HfSi₂ (Cmcm, #63), (001) surface, C49 structure, axes c < a < b, 18.2 Å slab, relaxed in the 1×1 cell, cut between atomic planes 1.82 Å apart, with Hf and Si outermost on both sides, for the Hf atom 1.88 Å below the outermost atom / r2SCAN / vertical shift from the bulk lattice site (positive towards the vacuum): 0.08 Å / in-plane displacement from the bulk position: 0.06 Å / Bader charge: 1.48 e / shortest Hf-Si interatomic distance: 2.714 Å
Cu (Fm3̄m, #225), kink in a step parallel to the [11̄0] direction on the (110) facet, Cu atom with coordination number 8 (cutoff 3.03 Å) on the unreconstructed (15 17 3̄) vicinal surface, kink spacing 7.6 Å, terrace width 9.5 Å / PBEsol / atomic shift from the bulk-truncated position perpendicular to the vicinal plane (positive toward the vacuum): -0.04 Å / mean bond strain with respect to the bulk crystal: -1.0 % / mean energy of the filled d states (EF set to zero): -2.48 eV
NTi (Fm3̄m, #225), close-packed A-type ledge, whose riser is a square microfacet, on the (111) face (nitrogen termination), unreconstructed single-layer step, vicinal (335) surface, terrace width 9.5 Å, second most stable edge termination in PBEsol at mid-range chemical potentials, lowest-coordinated atom Ti (CN 3), deficit of 1.3 N atoms per period relative to bulk and terraces, for the Ti atom with CN 3 (cutoff 2.53 Å) / PBEsol / atomic shift from the bulk-truncated position perpendicular to the vicinal plane (positive toward the vacuum): -0.25 Å / mean bond strain with respect to the bulk crystal: -7.3 % / mean energy of the filled d states (EF set to zero): -2.99 eV
Zn (P6₃/mmc, #194), (0001) surface, outermost Zn atom of a relaxed 1×1 slab, thickness 19.7 Å, interlayer spacing 2.46 Å at the cleavage plane / r2SCAN / vertical shift from the bulk lattice site (positive towards the vacuum): -0.14 Å / in-plane displacement from the bulk position: 0.00 Å / Bader charge: 0.02 e / nearest-neighbour Zn-Zn distance: 2.608 Å
Si₂W (I4/mmm, #139), (110) surface, C11b phase, slab thickness 15.9 Å, relaxed with 1×1 periodicity, interlayer distance at the cut 2.27 Å, W and Si exposed on each side, for Si lying 2.28 Å beneath the highest surface atom / r2SCAN / vertical shift from the bulk lattice site (positive towards the vacuum): 0.02 Å / in-plane displacement from the bulk position: 0.00 Å / Bader charge: 0.00 e / shortest Si-W interatomic distance: 2.492 Å
AlRu (Pm3̄m, #221), step (edge ∥ [011]) on the (100) surface (Al termination), unreconstructed, one layer high, from the vicinal (2 -1 1) surface with terraces 4.2 Å wide, third lowest-energy edge termination in PBEsol at midway chemical potentials, whose least coordinated atom is Ru with 8 neighbours, with 1 fewer Al atom per period than the crystal and its terraces would have, for the Al atom with 8 neighbours within 3.09 Å / PBEsol / atomic shift from the bulk-truncated position perpendicular to the vicinal plane (positive toward the vacuum): -0.09 Å / mean bond strain with respect to the bulk crystal: -1.5 %
NTa (P6̄m2, #187), (0001) surface, WC prototype, asymmetric 17.3 Å slab optimized with 1×1 periodicity, cut across a 1.44 Å interplanar gap to end in Ta on one side and N on the other, N site 1.47 Å beneath the top atom on the Ta side / r2SCAN (remark: r2SCAN probably overstates the clean faces' magnetism) / vertical shift from the bulk lattice site (positive towards the vacuum): -0.03 Å / in-plane displacement from the bulk position: 0.00 Å / Bader charge: -1.61 e / shortest N-Ta interatomic distance: 2.206 Å
NiSi₂, A-type step on the (111) surface, fluorite structure, unreconstructed, terrace ending in a whole Si-Ni-Si layer, one layer high, from the vicinal (223) surface with terraces 15.4 Å wide, lowest-energy edge termination in PBEsol at midway chemical potentials, whose least coordinated atom is Si with 5 neighbours, stoichiometric, mean over the Si atoms with 6 neighbours within 2.80 Å / PBEsol / atomic shift from the bulk-truncated position perpendicular to the vicinal plane (positive toward the vacuum): -0.10 Å / mean bond strain with respect to the bulk crystal: -1.8 %
Au (Fm3̄m, #225), (111) surface, 16.7 Å slab model cut between planes separated by 2.38 Å, positions optimized in a (1×1) cell, gold site 2.40 Å deeper than the outermost atom / r2SCAN / vertical shift from the bulk lattice site (positive towards the vacuum): -0.02 Å / in-plane displacement from the bulk position: 0.00 Å / Bader charge: 0.02 e / nearest-neighbour Au-Au distance: 2.904 Å
RuSi (Pm3̄m, #221), (100) surface, 17.5 Å slab, relaxed (1×1) cell, cleaved between planes 1.46 Å apart, Ru- and Si-terminated faces, topmost Si atom of the Si-terminated face / r2SCAN (remark: r2SCAN probably overstates the clean faces' magnetism) / vertical shift from the bulk lattice site (positive towards the vacuum): 0.02 Å / in-plane displacement from the bulk position: 0.00 Å / Bader charge: 0.43 e / shortest Si-Ru interatomic distance: 2.539 Å
Al (Fm-3m), open step along [11-2] on the (111) surface, unreconstructed, one layer high, from the vicinal (465) surface with terraces 14.2 Å wide, for the Al atom with 8 neighbours within 3.41 Å / PBEsol / atomic shift from the bulk-truncated position perpendicular to the vicinal plane (positive toward the vacuum): -0.04 Å / mean bond strain with respect to the bulk crystal: -0.6 %
Mo (Im3̄m, #229), step along the [011̄] direction, of the type produced by an offcut toward (111), on the (211)-oriented surface, stepped (322) face without reconstruction, monolayer steps, 9.0 Å terrace width, mean of the 12-coordinate Mo atoms counting bonds up to 3.25 Å / PBEsol / atomic shift from the bulk-truncated position perpendicular to the vicinal plane (positive toward the vacuum): 0.02 Å / mean bond strain with respect to the bulk crystal: -1.1 % / mean energy of the filled d states (EF set to zero): -2.63 eV
NiAl (Pm-3m), step along [001] on the (110) surface, unreconstructed, one layer high, from the vicinal (320) surface with terraces 10.1 Å wide, second lowest-energy edge termination in PBEsol at midway chemical potentials, whose least coordinated atom is Ni with 8 neighbours, with 0.5 fewer Al atoms per period than the crystal and its terraces would have, for the Ni atom with 8 neighbours within 2.98 Å / PBEsol / atomic shift from the bulk-truncated position perpendicular to the vicinal plane (positive toward the vacuum): -0.17 Å / mean bond strain with respect to the bulk crystal: -2.4 % / mean energy of the filled d states (EF set to zero): -1.55 eV
MoSi₂ (I4/mmm, #139), (112) surface, C11b-type, slab thickness 15.7 Å, 1×1 surface cell, atoms relaxed, interplanar spacing at the cut 0.67 Å, Si termination on both faces, Mo site at depth 0.78 Å from the outermost atom / r2SCAN / vertical shift from the bulk lattice site (positive towards the vacuum): -0.08 Å / in-plane displacement from the bulk position: 0.07 Å / Bader charge: 0.22 e / shortest Mo-Si interatomic distance: 2.488 Å
Ta (Im-3m), step along [1-10] on the (110) surface, unreconstructed, one layer high, from the vicinal (9 9 -2) surface with terraces 14.8 Å wide, for the Ta atom with 13 neighbours within 3.41 Å / PBEsol / atomic shift from the bulk-truncated position perpendicular to the vicinal plane (positive toward the vacuum): 0.13 Å / mean bond strain with respect to the bulk crystal: -0.2 % / mean energy of the filled d states (EF set to zero): -1.77 eV
Ti (P6₃/mmc, #194), A-B-A-B sequence of close-packed steps on the (0001)-oriented surface, unreconstructed monatomic steps, vicinal (011̄6) surface, terrace width 7.5 Å, averaged over the two alternating steps and over Ti atoms with coordination number 9 (cutoff 3.41 Å) / PBEsol / atomic shift from the bulk-truncated position perpendicular to the vicinal plane (positive toward the vacuum): -0.02 Å / mean bond strain with respect to the bulk crystal: -0.2 % / mean energy of the filled d states (EF set to zero): -1.08 eV
N₄Si₃ (P6₃/m, #176), (112̄0) surface, β-Si3N4-type structure, 19.0 Å slab, relaxed in the 1×1 cell, a cut that shares one atomic plane's atoms between the two sides, with N outermost on both sides, for the Si atom 0.93 Å below the outermost atom / r2SCAN / vertical shift from the bulk lattice site (positive towards the vacuum): -0.95 Å / in-plane displacement from the bulk position: 1.05 Å / Bader charge: 3.08 e / shortest Si-N interatomic distance: 1.678 Å
MgF2 (P42/mnm), (101) surface, rutile-type structure, 17.7 Å slab, relaxed in the 1×1 cell, cut between atomic planes 1.00 Å apart, with F outermost on both sides, for the outermost F atom / r2SCAN / vertical shift from the bulk lattice site (positive towards the vacuum): -0.04 Å / in-plane displacement from the bulk position: 0.02 Å / Bader charge: -0.86 e / shortest F-Mg interatomic distance: 1.889 Å
NiSi (Pnma), (001) surface, MnP-type structure, axes b < a < c, 16.7 Å slab, relaxed in the 1×1 cell, cut between atomic planes 0.93 Å apart, with Si outermost on both sides, for the Ni atom 1.10 Å below the outermost atom / r2SCAN / vertical shift from the bulk lattice site (positive towards the vacuum): -0.02 Å / in-plane displacement from the bulk position: 0.00 Å / Bader charge: -0.56 e / shortest Ni-Si interatomic distance: 2.244 Å
Ir (Fm3̄m, #225), (310) surface, 15.8 Å slab model cut between planes separated by 0.61 Å, positions optimized in a (1×1) cell, iridium site 1.07 Å deeper than the outermost atom / r2SCAN / vertical shift from the bulk lattice site (positive towards the vacuum): -0.03 Å / in-plane displacement from the bulk position: 0.00 Å / Bader charge: -0.03 e / nearest-neighbour Ir-Ir distance: 2.678 Å
CoSi₂, B step edge (close-packed, triangular microfacet) on the (111) face, fluorite structure, unreconstructed, terraces terminated by a complete Si-Co-Si trilayer, single-layer step, from vicinal (553) with terrace width 14.1 Å, third most stable edge termination in PBEsol at mid-range chemical potentials, lowest-coordinated atom 4-fold Co, Si deficit of 1 per period relative to bulk plus terraces, for the 6-fold coordinated Co atom (2.76 Å cutoff) / PBEsol / atomic shift from the bulk-truncated position perpendicular to the vicinal plane (positive toward the vacuum): 0.02 Å / mean bond strain with respect to the bulk crystal: 0.3 % / mean energy of the filled d states (EF set to zero): -1.95 eV
B₂Zr (P6/mmm, #191), (0001) surface, AlB2-type structure, 17.8 Å slab, relaxed in the 1×1 cell, cut between atomic planes 1.78 Å apart, with Zr outermost on one side and B on the other, on the side cut with B outermost, for the outermost B atom / r2SCAN (remark: r2SCAN probably overstates the clean faces' magnetism) / vertical shift from the bulk lattice site (positive towards the vacuum): -0.10 Å / in-plane displacement from the bulk position: 0.00 Å / Bader charge: -0.45 e / nearest-neighbour B-B distance: 1.829 Å / magnetic moment on the atom: 0.06 μ_B
Rh (Fm3̄m, #225), [010] step on the (100) surface, stepped (701) face without reconstruction, monolayer steps, 13.2 Å terrace width, mean of the 8-coordinate Rh atoms counting bonds up to 3.20 Å / PBEsol / atomic shift from the bulk-truncated position perpendicular to the vicinal plane (positive toward the vacuum): -0.08 Å / mean bond strain with respect to the bulk crystal: -1.2 % / mean energy of the filled d states (EF set to zero): -2.41 eV
CdTe (F-43m), (111) surface, 18.9 Å slab, relaxed in the 1×1 cell, cut between atomic planes 2.84 Å apart, with Cd outermost on one side and Te on the other, on the side cut with Te outermost, for the outermost Te atom / r2SCAN (remark: may depend on the slab's thickness) / vertical shift from the bulk lattice site (positive towards the vacuum): 0.11 Å / in-plane displacement from the bulk position: 0.01 Å / Bader charge: -0.49 e / shortest Te-Cd interatomic distance: 2.832 Å
CNb (Fm3̄m, #225), (111) surface, slab thickness 15.5 Å, surface cell 1×1, ions relaxed, plane spacing d = 1.29 Å at the cut, as-cut terminations C and Nb, Nb side, C atom at depth 1.09 Å (outermost atom at 0) / r2SCAN / vertical shift from the bulk lattice site (positive towards the vacuum): 0.09 Å / in-plane displacement from the bulk position: 0.00 Å / Bader charge: -1.86 e / shortest C-Nb interatomic distance: 2.132 Å
W (Im3̄m, #229), [11̄1] step on the (110) surface, stepped (5 4 1̄) face without reconstruction, monolayer steps, 11.6 Å terrace width, mean of the 10-coordinate W atoms counting bonds up to 3.28 Å / PBEsol / atomic shift from the bulk-truncated position perpendicular to the vicinal plane (positive toward the vacuum): -0.07 Å / mean bond strain with respect to the bulk crystal: -1.2 % / mean energy of the filled d states (EF set to zero): -2.43 eV
Co (P6₃/mmc, #194), open step edge parallel to [11̄00] between (0001) terraces, unreconstructed monatomic steps, vicinal (1 1 2̄ 10) surface, terrace width 6.1 Å, averaged over the two alternating steps and over Co atoms with coordination number 6 (cutoff 2.92 Å) / PBEsol / atomic shift from the bulk-truncated position perpendicular to the vicinal plane (positive toward the vacuum): -0.14 Å / mean bond strain with respect to the bulk crystal: -2.8 % / mean energy of the filled d states (EF set to zero): -2.04 eV / magnetic moment on the atom: 1.88 μ_B
CW (P6̄m2, #187), (112̄0) surface, WC-type, 16.0 Å thick slab, relaxed (1×1) surface cell, cleaved between atomic layers 1.46 Å apart, both faces terminated by W and C, C atom 0.06 Å below the topmost atom / r2SCAN (remark: r2SCAN probably overstates the clean faces' magnetism) / vertical shift from the bulk lattice site (positive towards the vacuum): -0.17 Å / in-plane displacement from the bulk position: 0.13 Å / Bader charge: -1.25 e / shortest C-W interatomic distance: 2.032 Å / magnetic moment on the atom: 0.02 μ_B
Ru (P6₃/mmc, #194), (101̄1) surface, 16.4 Å slab model cut between planes separated by 1.71 Å, positions optimized in a (1×1) cell, ruthenium site 0.28 Å deeper than the outermost atom / r2SCAN / vertical shift from the bulk lattice site (positive towards the vacuum): -0.04 Å / in-plane displacement from the bulk position: 0.03 Å / Bader charge: -0.05 e / nearest-neighbour Ru-Ru distance: 2.6 Å
Pb (Fm-3m), A step (close-packed, with a square microfacet) on the (111) surface, unreconstructed, one layer high, from the vicinal (223) surface with terraces 14.1 Å wide, for the Pb atom with 10 neighbours within 4.18 Å / PBEsol / atomic shift from the bulk-truncated position perpendicular to the vicinal plane (positive toward the vacuum): 0.05 Å / mean bond strain with respect to the bulk crystal: -0.4 %